Calculated properties

Cs2 F6 Fe1 Na1 (Fm-3m); HSE06 hybrid DFT; density 4.472 g cm⁻³; nearest-neighbor distance averaged over all atoms 2.239 angstrom; cell length a 8.799 angstrom; average distance from the Fe site to its 6 nearest neighbors 1.958 angstrom; vs experimental value: a = 8.739 Å (elpasolite, metastable high-pressure phase, diffraction)
Ca2AgSbS4 (Imma), Imma order with 62% unlike pairs; r2SCAN meta-GGA; density 4.121 g cm⁻³; nearest-neighbor distance averaged over all atoms 2.791 angstrom; cell length a 8.012 angstrom; b 11.20 angstrom; lattice parameter c 7.872 angstrom
pyrite-type SiN$_{2}$, biaxial ε$_{∥}$ = -1.2%, (001) plane; HSE06 hybrid DFT; density 4.403 g cm⁻³; nearest-neighbor distance averaged over all atoms 1.586 angstrom; shortest N–neighbor distance in the first coordination shell 1.448 angstrom; longest N bond length in the first coordination shell 1.448 angstrom; (001) out-of-plane strain 0.443 %
Hf2 Ni2 Si6 V1 W1 (Cm); r2SCAN meta-GGA; density 8.382 g cm⁻³; nearest-neighbor distance averaged over all atoms 2.473 angstrom; cell length a 7.298 angstrom; b 7.289 angstrom; lattice parameter c 6.787 angstrom; β (conventional cell) 105.6 deg
Co4AgNiAl2 (Cmmm); DFT (PBEsol); density 8.013 g cm⁻³; nearest-neighbor distance averaged over all atoms 2.461 angstrom; cell length a 5.160 angstrom; b 7.039 angstrom; lattice parameter c 5.207 angstrom; average distance from the Ag site to its 12 nearest neighbors 2.596 angstrom
Be1 Hg1 Se4 Sn2 (P2/m); DFT (PBEsol); density 7.059 g cm⁻³; nearest-neighbor distance averaged over all atoms 2.669 angstrom; cell length a 6.708 angstrom; b 4.027 angstrom; lattice parameter c 7.009 angstrom; β (conventional cell) 108.6 deg
Bi5 Ir5 Ta4 (I-4); HSE06 hybrid DFT; density 14.72 g cm⁻³; nearest-neighbor distance averaged over all atoms 2.631 angstrom; cell length a 9.870 angstrom; lattice parameter c 6.324 angstrom; average distance from the Bi site to its first coordination shell 2.969 angstrom
Cl8 Hg2 K2 Pd1 (C2/m); r²SCAN+rVV10; density 4.322 g cm⁻³; nearest-neighbor distance averaged over all atoms 2.470 angstrom; cell length a 11.17 angstrom; b 6.619 angstrom; lattice parameter c 9.493 angstrom; β (conventional cell) 107.9 deg
Cl6 In1 Mn1 V1 (P312); DFT (PBEsol); density 3.147 g cm⁻³; nearest-neighbor distance averaged over all atoms 2.463 angstrom; cell length a 6.320 angstrom; lattice parameter c 6.612 angstrom; average distance from the Cl site to its 2 nearest neighbors 2.429 angstrom
Fe1 Ir2 V1 (Pmmm); r2SCAN meta-GGA (remark: doubtful); density 15.06 g cm⁻³; nearest-neighbor distance averaged over all atoms 2.636 angstrom; cell length a 2.784 angstrom; b 3.542 angstrom; lattice parameter c 5.493 angstrom; average distance from the V site to its 12 nearest neighbors 2.683 angstrom
C1 Pb5 Si8 (R3m); r2SCAN meta-GGA; density 6.566 g cm⁻³; nearest-neighbor distance averaged over all atoms 2.483 angstrom; cell length a 3.407 angstrom; lattice parameter c 96.06 angstrom; average distance from the Pb site to its first coordination shell 3.129 angstrom
Bi1 Se2 (C2/m); HSE06+D3; density 7.279 g cm⁻³; nearest-neighbor distance averaged over all atoms 2.585 angstrom; cell length a 16.67 angstrom; b 4.159 angstrom; lattice parameter c 12.19 angstrom; β (conventional cell) 127.6 deg
LaNi7O12 (Im-3); r2SCAN meta-GGA; density 6.574 g cm⁻³; nearest-neighbor distance averaged over all atoms 1.911 angstrom; cell length a 7.209 angstrom; average distance from the La site to its 12 nearest neighbors 2.599 angstrom
Cs1 Cu1 In1 Se2 (Cmme); r2SCAN meta-GGA; density 5.021 g cm⁻³; nearest-neighbor distance averaged over all atoms 2.752 angstrom; cell length a 5.779 angstrom; b 15.06 angstrom; lattice parameter c 7.133 angstrom; average distance from the Cu site to its 4 nearest neighbors 2.458 angstrom
C1 Sc1 Te1 Y1 (P6$_{3}$mc); r2SCAN meta-GGA; density 5.578 g cm⁻³; nearest-neighbor distance averaged over all atoms 2.596 angstrom; cell length a 3.730 angstrom; lattice parameter c 13.52 angstrom; average distance from the Te site to its 6 nearest neighbors 3.032 angstrom
Cd3 S2 Se1 (R3m); r2SCAN meta-GGA; density 5.014 g cm⁻³; nearest-neighbor distance averaged over all atoms 2.563 angstrom; cell length a 4.219 angstrom; lattice parameter c 30.96 angstrom; average distance from the Cd site to its 4 nearest neighbors 2.583 angstrom
AgSnBi (P4/nmm); r2SCAN meta-GGA; density 8.822 g cm⁻³; nearest-neighbor distance averaged over all atoms 2.960 angstrom
Ti3Co2RuSi3 (Cm); r2SCAN meta-GGA; density 5.520 g cm⁻³; nearest-neighbor distance averaged over all atoms 2.340 angstrom; cell length a 13.00 angstrom; b 3.862 angstrom; lattice parameter c 5.895 angstrom; β (conventional cell) 114.7 deg
Cr1 O6 Sb2 (P4$_{2}$/mnm); r2SCAN meta-GGA; density 6.214 g cm⁻³; nearest-neighbor distance averaged over all atoms 2.023 angstrom; cell length a 4.701 angstrom; lattice parameter c 9.467 angstrom; average distance from the Cr site to its 6 nearest neighbors 2.018 angstrom
B1 CdO, +2.25% axial strain in the [001] direction; r2SCAN meta-GGA; density 8.021 g cm⁻³; nearest-neighbor distance averaged over all atoms 2.346 angstrom; shortest Cd–neighbor distance in the first coordination shell 2.346 angstrom; longest Cd bond length in the first coordination shell 2.415 angstrom; average lateral strain -0.684 %; vs experimental value: unstrained CdO (rock-salt, Fm-3m): density = 8.2 g/cm³
Bi3 S3 Se2 (I4/mmm); rev-vdW-DF2; density 7.238 g cm⁻³; nearest-neighbor distance averaged over all atoms 2.718 angstrom; cell length a 4.297 angstrom; lattice parameter c 43.79 angstrom; average distance from the Se site to its 4 nearest neighbors 2.964 angstrom
C$_{20}$H$_{12}$I$_{2}$N$_{4}$O$_{4}$ (Cc); rVV10; density 2.130 g cm⁻³; nearest-neighbor distance averaged over all atoms 1.220 angstrom; cell length a 10.97 angstrom; b 9.783 angstrom; lattice parameter c 18.23 angstrom; β (conventional cell) 93.73 deg
Nb1 S8 W1 Zr2 (Imm2); r²SCAN+D3(BJ); density 4.818 g cm⁻³; nearest-neighbor distance averaged over all atoms 2.467 angstrom; cell length a 3.403 angstrom; b 24.55 angstrom; lattice parameter c 5.903 angstrom; average distance from the W site to its 6 nearest neighbors 2.445 angstrom
F6 In1 Ni1 (R-3), ↑↓↑↓ spin stacking of (0001) planes; DFT (PBEsol); density 4.758 g cm⁻³; nearest-neighbor distance averaged over all atoms 1.892 angstrom
Co1 Fe14 Pb1 (Cmmm); DFT (PBEsol); density 9.273 g cm⁻³; nearest-neighbor distance averaged over all atoms 2.425 angstrom; cell length a 5.764 angstrom; b 8.106 angstrom; lattice parameter c 8.033 angstrom; average distance from the Pb site to its 14 nearest neighbors 2.684 angstrom
Al7 Cd1 (Fm-3m); r2SCAN meta-GGA; density 3.738 g cm⁻³; nearest-neighbor distance averaged over all atoms 2.871 angstrom; cell length a 8.120 angstrom; average distance from the Al site to its 12 nearest neighbors 2.871 angstrom
BaSrMg5Au5 (Pmmm); r2SCAN meta-GGA; density 7.998 g cm⁻³; nearest-neighbor distance averaged over all atoms 2.887 angstrom; cell length a 4.468 angstrom; b 5.994 angstrom; lattice parameter c 10.32 angstrom; average distance from the Au site to its first coordination shell 2.847 angstrom
C4 N1 Ta5 (R-3m); r2SCAN meta-GGA; density 14.55 g cm⁻³; nearest-neighbor distance averaged over all atoms 2.210 angstrom; cell length a 3.146 angstrom; average distance from the Ta site to its 6 nearest neighbors 2.226 angstrom
Li1 Ru1 Se3 (R-3); r2SCAN meta-GGA; density 5.784 g cm⁻³; nearest-neighbor distance averaged over all atoms 2.490 angstrom; cell length a 6.604 angstrom; lattice parameter c 15.73 angstrom; average distance from the Se site to its 5 nearest neighbors 2.683 angstrom
BaPbSnO4 (Cmc21); HSE06 hybrid DFT; density 7.714 g cm⁻³; nearest-neighbor distance averaged over all atoms 2.161 angstrom; cell length a 5.815 angstrom; b 13.27 angstrom; lattice parameter c 5.883 angstrom; average distance from the Pb site to its 8 nearest neighbors 2.783 angstrom
Ge4 Hf3 Ru4 (Immm); r2SCAN meta-GGA; density 11.44 g cm⁻³; nearest-neighbor distance averaged over all atoms 2.534 angstrom; cell length a 3.875 angstrom; b 6.975 angstrom; lattice parameter c 13.22 angstrom; average distance from the Ru site to its 10 nearest neighbors 2.729 angstrom
Mn5 Pd1 (Amm2); r2SCAN meta-GGA; density 9.430 g cm⁻³; nearest-neighbor distance averaged over all atoms 2.435 angstrom; cell length a 4.011 angstrom; b 2.524 angstrom; lattice parameter c 13.26 angstrom; average distance from the Pd site to its 12 nearest neighbors 2.563 angstrom